Calculated properties

SrPt₆Ga₁₂ in R3̄m
functional: r2SCAN
calculated energy gap including spin-orbit interaction: 0.00 eV

Sc₇BiP₅ in Cmcm
functional: r2SCAN
calculated energy gap including spin-orbit interaction: 0.00 eV